Hf4PdCu (P4/mmm) by r2SCAN => lattice constant a 3.198 Å, lattice constant c 11.10 Å, density 12.94 g/cm³, mean distance to the nearest neighbour 2.857 Å
ordered In0.5Al0.25Ga0.25Te (I-42m) by r2SCAN => lattice constant a 8.576 Å, lattice constant c 6.769 Å, density 5.582 g/cm³, mean distance to the nearest neighbour 2.830 Å